Simulation summary

| Compound | Symmetry | Method | DOS at the Fermi level [per eV per atom] |
|---|---|---|---|
| BaAu2Sb2 | P4/nmm | r²SCAN+rVV10 | 0.42 |